YAlN2 (#123)
functional: AM05
bulk modulus K: 182 GPa

SbSi2TaO8 (#119)
functional: MACE-MPA-0 (machine-learned potential)
bulk modulus K: 195 GPa